[r²SCAN] yttrium niobium sulfide (YNb3S6) (P63/mcm): V/N = 20.2 Å³/atom